Calculations on TlNiRhCl6 (P312) with r2SCAN+U+rVV10 yield a formation energy of -0.96 eV per atom. Calculations on RbYMnSe3 (Cmcm) with r2SCAN+rVV10 yield a formation energy of -1.67 eV per atom.